compound  case  method  distance from the Sr atom to its nearest neighbour, Te (charge +2) [Å]  displacement of the Sr atom from the lattice site (charge +2) [Å]  distance from the Sr atom to its nearest neighbour, Te (charge 0) [Å]  displacement of the Sr atom from the lattice site (charge 0) [Å]
zinc blende ZnTe  substitutional Sr on the Zn site  DD-RSH-CAM  3.23  1.38  3.00  1.75